Simulation summary

At the HSE06 level, a slab cut parallel to the (001) plane of SnTaTi (ca. 7 Å thick, outermost tin exchanged for antimony) shows a work function φ of 3.50 eV.
According to r²SCAN, a Bi dopant on a Sn site (BiSn) (site 2 of 3) in Sn₆Nb₆Ca (#191) (substitution level 1/18) has an electronic DOS in a window of about ±0.4 eV centered on the Fermi energy of 0.450 states/eV per atom.
At the HSE06 level, Sn₅Cd₃Zn₃GeAs₁₂ (#1) shows a computed Eg of 0.49 eV.
According to HSE06, the (110) surface of Nb5C2 (C2/c) (10.0 Å film) has a work function φ of 3.83 eV.
At the PBEsol level, the (100) face of NbHf₃CN₂ (#107) (4.5 Å slab) shows a work function φ of 2.96 eV.
According to HSE06, the (100) face of ordered Cd₀.₆Zn₀.₄S₀.₆Te₀.₄ (#119) (6.3 Å slab) has a computed Eg of 1.87 eV.
At the HISS level, the (110) face of K₃BP₂ (#15) (18.5 Å slab) (remark: doubtful: it includes the strain energy of another functional's geometry) shows a γ_surf of 0.25 J m⁻².
At the r²SCAN+SOC level, PtScMg (#62) shows an electronic DOS in a window of about ±0.4 eV centered on the Fermi energy of 0.566 states/eV per atom.
According to HSE06, the (11-20) surface of NiAs-type NbS (P63/mmc) (4.9 Å film) has a work function φ of 3.50 eV.
At the rev-vdW-DF2 level, Sn substituting for In (site 1 of 4) in In4GaAlSb6 (C2) (25% Sn) shows an electronic DOS in a window of about ±0.4 eV centered on the Fermi energy of 0.420 states/eV per atom.
At the HISS level, the (110) face of fluorite NpO₂ (5.6 Å slab) (remark: doubtful: it includes the strain energy of another functional's geometry) shows a γ_surf of 1.50 J m⁻².
At the r²SCAN level, a F dopant on a N site (FN) in c-BN (substitution level 1/16) shows a length of lattice vector a of 3.645 angstrom, a doped-site bond distance d_avg, averaged over the 4 nearest neighbours of 1.863 angstrom and a change in cell volume per atom of 2.636 %.
According to r²SCAN, the (10-10) face of Cu₂RhMg₃ (#164) (15.2 Å slab) has an average nearest-neighbor distance of 2.607 angstrom, a distance between the top and bottom atomic planes of the slab of 13.90 angstrom and a shortest interatomic distance of 2.476 angstrom.
According to r²SCAN, a Co dopant on a Cu site (CoCu) in ZnCu₂RuY₄ (#166) (substitution level 1/8) has a length of lattice vector a of 4.903 angstrom, a unit-cell parameter c of 23.96 angstrom, a doped-site bond distance d_avg, averaged over the 14 nearest neighbours of 3.174 angstrom and a change in cell volume per atom of -0.654 %.
At the r²SCAN level, the (100) face of ordered Mg₀.₂Hg₀.₈Se₀.₂Te₀.₈ (#44) (9.1 Å slab) shows a computed Eg of 1.08 eV.
At the r²SCAN level, OsRb₂O₄ (#121) shows a me* of 3.24 m_e.